Simulation summary

ZrIrAs (11-20) (P-6m2, No. 187), 10.8 Å thick film
functional: DFT-PBEsol
surface energy: 1.9 J/m²

ordered W1.5Mo0.5Cr (P4/mmm, No. 123)
functional: DFT (LDA)
density of states within about 0.2 eV of the Fermi level: 0.588 states/eV per atom

Ti4InBiN2 (11-20) (P-6m2, No. 187), 4.8 Å thick film
functional: DFT-HSE06
theoretical band gap: 0.0 eV

ordered Cd0.4Hg0.6Te (100) (Imm2, No. 44), 9.2 Å thick film
functional: BEEF-vdW
remark: doubtful: it includes the strain energy of another functional's geometry
surface energy: 0.2 J/m²

sodium trithiophosphate (Cmc21, No. 36)
functional: GW (G0W0 from r2SCAN)
theoretical widest gap near the Fermi level: 5.164 eV
theoretical gap between filled and empty levels: 5.164 eV

GeBiTe3 (P-1, No. 2), Si_Ge, substitution level 1/6
functional: DFT-r2SCAN
substitution energy: 0.4 eV

Mo2S2SeTe (Pm, No. 6)
functional: HSE06+D3(BJ)
mean electron mass: 0.63 electron masses

MgCdHgS3 (010) (Imm2, No. 44), 10.3 Å thick film
functional: DFT-HSE06
mean distance to the nearest neighbour: 2.463 Å
distance between the film's outermost nuclei: 8.641 Å
shortest distance between two atoms: 2.371 Å

β-GaS (P63/mmc), Zn substituting for S, 1 in 16
functional: DFT (LDA)
theoretical widest gap near the Fermi level: 0.233 eV
theoretical gap between filled and empty levels: 0.000 eV
lab value: undoped GaS (P63/mmc): band gap = 2.53 eV

Cu2HgSnSeTe3 (Cm, No. 8), S_Se, substitution level 1/4
functional: HSEsol
density of states within about 0.4 eV of the Fermi level: 0.043 states/eV per atom

Zr3Co2Zn (P4/mmm, No. 123)
functional: r2SCAN+rVV10
density of states within about 0.4 eV of the Fermi level: 0.890 states/eV per atom

Heusler Co2MnGa, Mo_Co, substitution level 1/16
functional: PET-OMat-S (machine-learned potential)
substitution energy: 1.1 eV

Cs2ThI6, film, in (111) orientation,, thickness: approx. 14 Å, indexing: ordered cell
functional: DFT-r2SCAN
ionization potential: 6.1 eV

InGa6P7 (R3m, No. 160), neutral V_Ga (site 6 of 6), vs. pure elements, 42 atoms/cell
functional: MACE-MPA-0+D3(BJ) (machine-learned potential)
defect formation energy: 3.1 eV

NbVMn2 (110) (P4/mmm, No. 123), 8.3 Å thick film
functional: DFT (LDA)
remark: doubtful
net moment: 0.2 μB per atom

CoPtSe4, neutral Se_Co in a sheet, supercell of 36 atoms
functional: DFT-r2SCAN
height between the outermost atoms: 2.936 Å
mean outward shift of the defect site's first shell of neighbours: 0.166 Å
largest shift of a host atom: 0.186 Å

Mg2AuAg (110) (Fm-3m, No. 225), 13.9 Å thick film
functional: r2SCAN+D3(BJ)-ATM+SOC
density of states within about 0.2 eV of the Fermi level: 0.309 states/eV per atom

InGa3Al2Sb6 (C2, No. 5)
functional: DFT-HSE06
theoretical widest gap near the Fermi level: 1.049 eV
theoretical gap between filled and empty levels: 1.049 eV

Ti8Al2CN5 (P-3m1), Zn substituting for Al, 16.7% Zn
functional: DFT-PBEsol
density of states within about 0.4 eV of the Fermi level: 0.376 states/eV per atom

La4N2O (R-3m)
functional: DFT-r2SCAN
theoretical band gap: 0.0 eV

InGa4As5 (I-4m2), (100) surface, 6.1 Å film
functional: r2SCAN+rVV10
ionization potential: 5.1 eV

Be2SnSiP4 (100) (I-4, No. 82), 13.1 Å thick film
functional: HISS
ionization potential: 5.3 eV

ordered SnS0.25Se1.75 (Cm, No. 8), two-dimensional structure, 1L
functional: rVV10
energy of formation: -0.2 eV per atom

Sn3Te2S4, two-dimensional structure
functional: DFT-PBEsol
ionization potential: 5.9 eV

Mg2GaSbN4 (Pmn21, No. 31), Co_Ga, substitution level 1/4
functional: PET-OMat-S (machine-learned potential)
substitution energy: 2.6 eV

In2Al2BAs5 (R3m), Pb substituting for In (site 2 of 2), 1 in 8
functional: DFT-PBEsol
substitution energy: 1.3 eV

Ta2Te3 (C2/m, No. 12), two-dimensional structure, 1L
functional: r2SCAN+D3(BJ)-ATM
density of states within about 0.2 eV of the Fermi level: 0.376 states/eV per atom

Ni6AuAg3Sn2 (P3m1, No. 156)
functional: DFT-r2SCAN
remark: doubtful
density of states within about 0.4 eV of the Fermi level: 0.801 states/eV per atom

MgCO3 (P321), neutral C interstitial, 45-atom cell
functional: DFT-r2SCAN
largest shift of a host atom: 1.001 Å

MgCdSSe (P3m1, No. 156)
functional: HSE12
theoretical widest gap near the Fermi level: 2.544 eV
theoretical gap between filled and empty levels: 2.544 eV

PtSSe (Pm, No. 6), two-dimensional structure, 1L
functional: rev-vdW-DF2
theoretical smallest direct gap: 1.538 eV

HfPt2 (001) (I4/mmm, No. 139), 13.0 Å thick film
functional: DFT-r2SCAN
density of states within about 0.2 eV of the Fermi level: 0.517 states/eV per atom